First-principles data

[optB88-vdW] Ni2CuAl4 [#166] (remark: doubtful: it includes the strain energy of another functional's geometry): heat of formation = -0.5 eV/atom
[DFT-HSE06] Cs3RbRhO4 [Cm]: heat of formation = -1.1 eV/atom
[DFT-PBEsol] Y3Rh2In [P4/mmm]: heat of formation = -0.7 eV/atom
[DFT-PBEsol] Sn4Bi2P [#166]: heat of formation = 0.0 eV/atom
[DFT-r2SCAN] Ti4Ni5Ag3Al4 [#215]: heat of formation = -0.4 eV/atom
[MS0] Cu2SiS3 [#44] (remark: doubtful: it includes the strain energy of another functional's geometry): heat of formation = -0.4 eV/atom
[DFT-r2SCAN] Nb3Al2C [P4132]: heat of formation = -0.6 eV/atom
[SevenNet-l3i5 (machine-learned potential)] ordered Ge0.75Sn0.25Pb [#8] (remark: doubtful: it relaxed to a cell whose proportions differ from the given one's by over 8%): heat of formation = 0.2 eV/atom
[SevenNet-0 (machine-learned potential)] LuScNiGa [I4/mmm]: heat of formation = -0.6 eV/atom
[TPSS] Mg3ScAlSiO8 [Cm] (remark: doubtful: it includes the strain energy of another functional's geometry): heat of formation = -2.9 eV/atom
[DFT-HSE06] LaSbO4 [C2/c]: heat of formation = -2.4 eV/atom
[PET-OMat-S+D3(BJ) (machine-learned potential)] InGaSbAlAs4 [#82]: heat of formation = 0.0 eV/atom